1. 4H-silicon carbide, point defect Ga_{Si}, 4H polytype, charge -1, on the Si site with 4 C at 1.89 to 1.90 Å, atom: Si with 4 C at 1.84 to 1.90 Å, 3.1 Å from the defect: HSE06 ΔSCF on r2SCAN geometries (remark: such values missed their lab check; the frozen core may make Si's shifts 10 to 20% too large) core-level Si 2p binding-energy shift (relative to the same site in the perfect crystal) -0.51 eV, core-level Si 2p binding-energy shift (relative to the mean over Si's sites in the perfect crystal) -0.49 eV
2. gas-phase dissociative electron attachment e⁻ + TiCl4(PMe3) → TiCl3(PMe3)⁻ + Cl: ωB97M-V//ωB97X-D3(BJ) (remark: not checked against measurements; far from the other functionals) thermochemical threshold energy at 0 K 1.36 eV
3. pristine W(110), H2O adsorbed on a full inhibitor layer of trimethoxy(propyl)silane (bound by Si(nPr)(OMe)3 → SiC5H13O2* + CH2O* + ½ H2; 2.0 per nm²), in-plane cell area 1.48 nm², pressure of the gas 10 Pa: transition-state theory on rev-vdW-DF2//r2SCAN+rVV10 (remark: r2SCAN+rVV10 missed its lab check on layers' densities and losses; the reference surface relaxed to a lower form) log10 of the equilibrium fractional coverage by the intact molecule, ignoring reactions (250 °C) -10.5
4. (2,4-dimethylpentadienyl)(ethylcyclopentadienyl)ruthenium adsorbed on Si(100)-(2×1), with one H on each dimer atom, molecular adsorption, coverage 0.85 nm⁻²: r2SCAN+rVV10 (remark: not checked against measurements) adsorption energy (negative if bound) -0.62 eV
5. layer of atomic H on the stepped Mo(321) surface, hydrogen coverage 10.8 nm⁻²: r2SCAN+rVV10 on rescaled rev-vdW-DF2 geometries (remark: the same calculation in rev-vdW-DF2 missed its lab check on pure metals) mean adsorption energy per H atom (H taken from gaseous ½ H2, negative if exothermic) -0.84 eV
6. Sc-doped wurtzite GaN with Sc on 25% of cation sites, confined to alternate (0001) planes, fully relaxed Ga36Sc12N48 supercell: DFT-LDA lattice constant a 3.234 Å, lattice constant c 5.176 Å
7. amorphous InZnO_x (In/Zn = 1/3), In atom (bonded to 5 O; to 6 O without the defect; 2.66 Å from the defect) at an O vacancy holding two H (charge +2; as one H on metal and a hydroxyl; the missing O was bonded to 3 In and 1 Zn; nearest metals Zn at 2.1 Å, In at 2.1 Å, In at 2.2 Å, In at 2.7 Å and Zn at 2.8 Å): r²SCAN (remark: such values missed their lab check, which had only other elements; a learned potential made the glass) quadrupole coupling C_Q of ¹¹⁵In 162 MHz, field-gradient asymmetry η 0.23
8. monoclinic zirconium oxide (P21/c), point defect C_{Zr}, neutral charge state, relaxed off-site C, interstitial-vacancy-like configuration: r²SCAN on-site force constant of C (softest direction) 23.6 eV/Å², on-site force constant of C (intermediate direction) 62.1 eV/Å², on-site force constant of C (stiffest direction) 77.1 eV/Å²
9. interstitial O near the interface of amorphous Al2O3 on bixbyite In2O3(001), 1.9 Å into the amorphous Al2O3 from interface 2, bonded to 2 Al + 1 In at charge +2, bonded to 4 Al at charge -2, Fermi level at the VBM of bixbyite In2O3, against O2 molecules: HSE (remark: one site in one model; the defect moves or rebonds away from this site; not checked against measurements) formation energy (charge 0) 1.27 eV
10. sp²-hybridized amorphous BN, one Kr atom: rev-vdW-DF2 on r2SCAN+rVV10 geometries (remark: not checked against measurements; the glass is a bond-switching model) barrier to permeation (highest point of the easiest path through the glass, relative to the free gas, median over 5 cells) 4.34 eV, barrier to diffusion (highest point of the easiest path through the glass, relative to the lowest site, median over 5 cells) 4.60 eV
11. α-cristobalite SiO2(101) with 4.9 single silanols per nm², C atom (in C8H23HfN4; bonded to 3 H and N; C-N 1.45 Å; one of 2 alike) of the adsorbed product of the step O-Hf(NEtMe)3* + Me2NNH2 → O-Hf(NEtMe)2(NHNMe2)* + HNEtMe (earlier: Hf(NEtMe)4 binds at O-H and loses NEtMe as HNEtMe), coverage 0.61 per nm²: HSE06 ΔSCF on r2SCAN+rVV10 geometries (remark: not checked against measurements; the product may have lower forms) core-level C 1s binding-energy shift (relative to C bonded to 3 H and N in gaseous Me2NNH2) -0.62 eV
12. gaseous Ir(thd)(CO), name: carbonyl(2,2,6,6-tetramethyl-3,5-heptanedionato)iridium: ωB97M-V//ωB97X-D3(BJ) Ir 5d share of the extra electron's orbital in the relaxed anion 59 %, Ir 6s share of the extra electron's orbital in the relaxed anion 34 %, root-mean-square radius of the extra electron's orbital in the relaxed anion 1.5 Å
13. Al(CH3)3* + TiBr4* → Al(CH3)3Br* + TiBr3* on Al3Ti(110) (Al termination): harmonic transition-state theory on rev-vdW-DF2 (remark: this method missed its lab check on barriers; the program warned about an electronic state) log10 of the forward rate constant in s⁻¹ (200 °C, per site at unit coverages) 0.8, log10 of the forward rate constant in s⁻¹ (300 °C, per site at unit coverages) 3.0, log10 of the forward rate constant in s⁻¹ (400 °C, per site at unit coverages) 4.5, log10 of the backward rate constant in s⁻¹ (300 °C, per site at unit coverages) 5.5
14. NEt3 adsorbed on hydroxylated anatase TiO2(001), with 4.7 terminal OH per nm², coverage 0.78 per nm², intact: rev-vdW-DF2//r2SCAN+rVV10 (remark: not checked against measurements; the real surface's reconstruction is left out; at best metastable, as a reacted form is lower in r2SCAN+rVV10) adsorption energy (negative if bound) -0.70 eV
15. gas-phase dissociative ionization e⁻ + SiHMe2Cl → SiHMe2 + Cl⁺ + 2 e⁻: r2SCAN-D4//ωB97X-D3(BJ) (remark: not checked against measurements) thermochemical threshold energy at 0 K 17.86 eV
16. amorphous multicomponent oxide with In, Ga and Zn cations in a mole ratio of 2:3:1, O atom (bonded to 1 In and 2 Ga; 3.41 Å from the defect) at interstitial H (charge -1; as a hydroxyl; nearest metals Ga at 2.5 Å, Ga at 2.7 Å, In at 2.8 Å, In at 3.0 Å and Ga at 3.2 Å): LAK on r2SCAN geometries (remark: such values missed their lab check; a learned potential made the glass; it may ionize in a larger cell; metals trap two of the electrons, and in HSE06 such forms are almost never as stable as charge +1) quadrupole coupling C_Q of ¹⁷O 4.13 MHz
17. C (Fd-3m), Al on C's site, charge +1, 2 unpaired electrons, no free-carrier scattering: r2SCAN + T-matrix and Boltzmann transport (remark: this method missed its lab check on dopants that give free carriers; leaves out scattering by the defect's spin or reorientation; rough, as its spin state depends on the k-points; sensitive to a small gap between the defect's levels) lattice thermal conductivity at 300 K (1e17 defects/cm³) 2320 W/(m K), lattice thermal conductivity at 300 K (1e18 defects/cm³) 2170 W/(m K), lattice thermal conductivity at 300 K (1e19 defects/cm³) 1500 W/(m K), lattice thermal conductivity at 300 K (1e20 defects/cm³) 632 W/(m K), lattice thermal conductivity at 300 K (1e21 defects/cm³) 225 W/(m K)
18. pristine C54-TiSi2(001), reaction HfCl4 → HfCl3* + Cl* at a full inhibitor layer of acetylacetone (enol) (bound by Hacac → C5H7O2* + H*; 2.6 per nm²), less one molecule per cell,, in-plane cell area 1.57 nm², pressure of the gas 10 Pa: transition-state theory on rev-vdW-DF2//r2SCAN+rVV10 (remark: not checked against measurements; from a constrained structure, not a true saddle; the slab has a lower form; with estimated vibrations) Arrhenius activation energy of the reaction from the adsorbed state (250 °C) 0.40 eV, log10 of the rate constant of the reaction from the adsorbed state in s⁻¹ (250 °C) 9.2, log10 of the reverse rate constant in s⁻¹ (250 °C) 11.5, log10 of the forward rate per site in s⁻¹, ignoring the reverse reaction (250 °C) 4.1
19. SiGe (F-43m), germanium recoil atom, PKA coordinated by 4 Si, 144-atom supercell, 0 K, recoil direction [0.17 -1 0.01], 48° from the direction to a bonded neighbor, impact parameter 1.6 Å with the Si atom 4.3 Å ahead: r2SCAN molecular dynamics greatest kinetic energy of any other atom (after a recoil of 6.91 eV) 0.9 eV, greatest kinetic energy of any other atom (after a recoil of 8.29 eV) 1.3 eV, greatest kinetic energy of any other atom (after a recoil of 9.95 eV) 1.1 eV, greatest kinetic energy of any other atom (after a recoil of 11.9 eV) 1.2 eV, greatest kinetic energy of any other atom (after a recoil of 14.3 eV) 1.5 eV, greatest kinetic energy of any other atom (after a recoil of 17.2 eV) 1.6 eV
20. aqueous cleavage of the Si-Si bond of SiH-Si at a corner of a ten-atom cage cut from silicon and capped with H, as on a (111) face (a cluster model of silicon) by F⁻, 3 added explicit waters, c(etchant) = 1 mol/L, along the associative path: PBE0-D3(BJ)/SMD//B3LYP-D4 (remark: this method missed its lab check; no saddle was found, so a constrained structure stands in for it) Gibbs energy of the second transition state relative to the separated reactants (Si-Si breaks, 25 °C) 114.5 kJ/mol, Gibbs energy of the third transition state relative to the separated reactants (Si-O forms, 25 °C) 116.2 kJ/mol
21. InGaZnO4 (P2/m), Pt on Ga's site, Ga and Zn ordered in rows, charge +2, spin 1/2, about C1 symmetry, nucleus: Ga with 5 O at 1.85 to 2.17 Å, 3.42 Å from the atom with the most spin: DD-PBE0 on HSE06 geometries (remark: the isotropic part lacks core polarization) isotropic ⁶⁹Ga hyperfine coupling a 18.3 MHz, axial ⁶⁹Ga hyperfine coupling b (A∥ = a + 2b) 5.87 MHz
22. Al solute at the Σ5(210)[001] STGB in fcc Rh, area per solute atom of 0.81 nm²: GGA-PBEsol (remark: only its sign in r2SCAN was checked against measurements) Rice-Wang change in the work of separation per solute atom (negative if embrittling) (solute at its most stable site on either fracture surface) -0.20 eV
23. a-Si3N4 with an areal density of 4.3 per nm² for NH2 and 4.3 per nm² for NH, reaction N-H* + APTES → N-Si(OEt)2(C3H8N)* + EtOH (APTES = (3-aminopropyl)triethoxysilane), 1.16 nm² of surface per supercell: optB88-vdW//r2SCAN+rVV10 (remark: r2SCAN+rVV10 missed its lab check on barriers; a higher saddle may lie on the way; its edge-sharing tetrahedra may be unusually reactive; one patch of a glass that a learned potential made; the slab has a lower form) transition-state energy (relative to the separated reactants) -0.05 eV
24. Cd2Lu (P6/mmm), r2SCAN-relaxed structure: r2SCAN + spin-orbit coupling (remark: the lattice has imaginary phonons at 295 K in one or more functionals) mean Fermi velocity 7.91 ×10⁵ m/s
25. the reaction Al(acac)(CH3)* → Al(CH3)* + acac* on Al/Ni-terminated NiAl(110), acac: acetylacetonate: optB88-vdW//rev-vdW-DF2 (remark: this method puts whole depositions too far uphill) reaction energy (each species adsorbed separately) 0.88 eV
26. amorphous HfO2 with 6.7 OH/nm², reaction MeSH → SMe* + H* (by S-H scission; MeSH = methanethiol), 1.19 nm² of surface per supercell: rev-vdW-DF2//r2SCAN+rVV10 (remark: r2SCAN+rVV10 missed its lab check on barriers; one patch of a glass that a learned potential made; other bonds change too) activation barrier (from the adsorbed state) 0.41 eV, transition-state energy (relative to the separated reactants) -0.34 eV
27. cubic AlRh (Pm-3m), Al-site Cl: LAK + defect scattering theory (remark: not checked against measurements; may not be converged with the cell's size) residual resistivity in the dilute limit 21.7 μΩ cm per at.%
28. (001)Si/Si4O5N2 structure, Si atom (bonded to 1 O at 1.65 Å and 3 Si at 2.34 to 2.38 Å; 5.0 Å from the defect's centre; 2.3 Å into the Si from the interface) at interstitial H (charge 0; spin moment 1 μB; 0.4 Å into the Si from the interface) in a stack: HSE06 ΔSCF (remark: atoms' shifts narrowly missed their lab check; one small model of the interface; the mean of any spin-split line; the frozen core made Si's shifts 12% too large in test molecules) core-level Si 2p binding-energy shift (relative to the same atom without the defect) -0.02 eV
29. gas-phase reaction HfCp2Cl2 + SiF(OH)(OSiH3)2 → Hf(OSiF(OSiH3)2)CpCl2 + CpH, second reactant: a molecular model of a silanol beside a fluoride; surface modeled: silica: transition-state theory with Eckart tunneling on PBE0-D3(BJ)//ωB97X-D3(BJ) (remark: not checked against measurements) log10 of the rate constant in cm³ molecule⁻¹ s⁻¹ (100 °C, high-pressure limit) -22.8, log10 of the rate constant in cm³ molecule⁻¹ s⁻¹ (200 °C, high-pressure limit) -21.7, log10 of the rate constant in cm³ molecule⁻¹ s⁻¹ (300 °C, high-pressure limit) -21.0, log10 of the rate constant in cm³ molecule⁻¹ s⁻¹ (400 °C, high-pressure limit) -20.5
30. gaseous Ga(EtCp)Me2, name: (ethylcyclopentadienyl)dimethylgallium: r2SCAN-D4//ωB97X-D3(BJ) (remark: not checked against measurements) vertical ionization energy 7.81 eV, adiabatic ionization energy (the cation is rearranged) 7.21 eV, adiabatic electron affinity 0.27 eV, anion vertical detachment energy 1.27 eV
31. gas-phase reaction Ru(C2H5)Cp(CO)2 + Si(OH)(OSiH3)3 → RuCp(OH)(CO)2 + Si(OSiH3)3(CH2CH3), second reactant: a molecular model of a lone silanol; surface modeled: silica: ωB97M-V//ωB97X-D3(BJ) Eckart tunneling factor at the highest transition state (100 °C) 1, Eckart tunneling factor at the highest transition state (200 °C) 1, Eckart tunneling factor at the highest transition state (300 °C) 1, Eckart tunneling factor at the highest transition state (400 °C) 1
32. Ir4YB4 (P42/n), r2SCAN-relaxed structure: r2SCAN + spin-orbit coupling ballistic conductance per area (across the (001) plane) 0.344 ×10¹⁵ S/m², ballistic conductance per area (across the (100) plane) 0.155 ×10¹⁵ S/m², ballistic conductance per area (across the (110) plane) 0.158 ×10¹⁵ S/m², ballistic conductance per area (across the (101) plane) 0.317 ×10¹⁵ S/m², ballistic conductance per area (across the (111) plane) 0.294 ×10¹⁵ S/m²